Zn2Pd2Y (P2_1/m, no. 11)
functional: r²SCAN
nearest neighbours (Pd–Zn): 2.51 Å
nearest neighbours (Y–Pd): 2.93 Å

IrAcBa2O6 (C2/m, no. 12)
functional: r²SCAN
nearest neighbours (Ir–O): 1.92 Å
nearest neighbours (Ac–O): 2.42 Å
nearest neighbours (Ba–O): 2.77 Å

VSbSe3 (Pnma, no. 62)
functional: r2SCAN+rVV10
nearest neighbours (V–Se): 2.42 Å
nearest neighbours (Sb–Se): 2.63 Å

C24H10N2Na2O18Zn4 (C2/m, no. 12)
functional: r2SCAN+rVV10
nearest neighbours (Na–O): 2.30 Å

RhSb3 (Im-3, no. 204)
functional: r²SCAN
nearest neighbours (Rh–Sb): 2.63 Å

UTm2Na2S6 (C2/m, no. 12)
functional: r²SCAN
nearest neighbours (Tm–S): 2.69 Å
nearest neighbours (U–S): 2.69 Å
nearest neighbours (Na–S): 2.91 Å

Co2As2O7 (P-1, no. 2)
functional: r2SCAN+U
nearest neighbours (As–O): 1.63 Å
nearest neighbours (Co–O): 1.99 Å

AuCo4Sc5 (P4/mmm, no. 123)
functional: r²SCAN
nearest neighbours (Sc–Co): 2.69 Å
nearest neighbours (Sc–Au): 2.93 Å

YSF (R-3m, no. 166)
functional: r²SCAN
nearest neighbours (Y–F): 2.33 Å
nearest neighbours (Y–S): 2.73 Å

SnZrRa2O6 (Fm-3m, no. 225)
functional: r²SCAN
nearest neighbours (Sn–O): 2.10 Å
nearest neighbours (Zr–O): 2.11 Å
nearest neighbours (Ra–O): 2.98 Å

AlPd6La2B (R-3m, no. 166)
functional: r²SCAN
nearest neighbours (Pd–B): 2.10 Å
nearest neighbours (Pd–Al): 2.56 Å
nearest neighbours (La–Pd): 3.01 Å

Ni3CrSb4 (P-3m1, no. 164)
functional: r²SCAN
nearest neighbours (Ni–Ni): 2.57 Å
nearest neighbours (Ni–Sb): 2.58 Å
nearest neighbours (Cr–Ni): 2.72 Å

Bi2PdFr2 (Cmcm, no. 63)
functional: r2SCAN+rVV10
nearest neighbours (Pd–Bi): 2.75 Å
nearest neighbours (Fr–Pd): 3.46 Å
nearest neighbours (Fr–Bi): 3.96 Å

VF4 (Pbam, no. 55)
functional: r2SCAN+U+rVV10
nearest neighbours (V–F): 1.73 Å

Ag4Ca2Ba (Immm, no. 71)
functional: r²SCAN
nearest neighbours (Ag–Ag): 2.82 Å
nearest neighbours (Ca–Ag): 3.14 Å
nearest neighbours (Ba–Ag): 3.46 Å

C14H20N6NiS4 (P-1, no. 2)
functional: r2SCAN+rVV10
nearest neighbours (N–H): 1.03 Å
nearest neighbours (C–H): 1.09 Å
nearest neighbours (C–N): 1.16 Å
nearest neighbours (C–C): 1.37 Å
nearest neighbours (C–S): 1.73 Å
nearest neighbours (Ni–S): 2.16 Å

CoMn3As4 (P2/m, no. 10)
functional: r²SCAN
nearest neighbours (Co–As): 2.47 Å
nearest neighbours (Mn–As): 2.53 Å

Al3La (Cmcm, no. 63)
functional: r²SCAN
nearest neighbours (Al–Al): 2.52 Å
nearest neighbours (La–Al): 3.33 Å

Bi2PuLi2Na (P-3m1, no. 164)
functional: r2SCAN+rVV10
nearest neighbours (Li–Bi): 2.85 Å
nearest neighbours (Na–Li): 3.01 Å
nearest neighbours (Pu–Bi): 3.30 Å

Co2TlLiF8 (Cmmm, no. 65)
functional: r2SCAN+U
nearest neighbours (Co–F): 2.01 Å
nearest neighbours (Li–F): 2.06 Å
nearest neighbours (Tl–F): 2.16 Å

La2NiB10 (Pbam)
functional: r²SCAN
nearest neighbours (B–B): 1.70 Å
nearest neighbours (Ni–B): 2.13 Å
nearest neighbours (La–B): 2.92 Å

Cd2Au4Ce (I4/mmm, no. 139)
functional: r²SCAN
nearest neighbours (Cd–Cd): 2.79 Å
nearest neighbours (Au–Au): 2.81 Å
nearest neighbours (Ce–Au): 3.09 Å

Sr4Cu2Zn3 (C2/m)
functional: r²SCAN
nearest neighbours (Cu–Zn): 2.53 Å
nearest neighbours (Sr–Cu): 3.06 Å

Ga16Co7Hf6 (Fm-3m, no. 225)
functional: r²SCAN
nearest neighbours (Co–Ga): 2.44 Å
nearest neighbours (Hf–Ga): 2.73 Å